Computed values

SbP3S6 in Pmc2_1 by r2SCAN+D3(BJ) (remark: doubtful: the cell and its end members may not have kept one structure) => energy of mixing from Sb2S3 and P2S3 in the Pnma structure 30.96 meV/atom